DFT results

crystal & symmetry & theory & bulk modulus B$_{0}$ [GPa] \\
\hline
orthorhombic Sm$_{4}$SrBaO$_{8}$ & Pmc2$_{1}$ & r2SCAN+rVV10 & 105 \\
monoclinic SnCdAg$_{2}$Se$_{2}$S$_{2}$ & C2 & DFT-r2SCAN & 52 \\
monoclinic LaCa$_{2}$SbO$_{6}$ & P2$_{1}$/c & DFT-r2SCAN & 131 \\
orthorhombic HgTm$_{4}$S$_{2}$ & Cmcm & DFT-r2SCAN & 87 \\
rhombohedral TcRe$_{2}$ & R$\bar{3}$m & DFT-r2SCAN & 367 \\
potassium zinc oxide K$_{2}$ZnO$_{2}$ & Ibam & DFT-r2SCAN & 52 \\
monoclinic Mn$_{3}$LiO$_{6}$ & Cm & DFT-r2SCAN & 138 \\
orthorhombic Al$_{2}$Fe$_{3}$Si$_{4}$ & Cmcm & DFT-r2SCAN & 191 \\